DFT results

r²SCAN+D3(BJ) gives Ga substituting for Pt in CaPtF6 (R-3) (1 in 4) a calculated widest gap near the Fermi level of 3.176 eV and a calculated gap between filled and empty levels of 0.000 eV.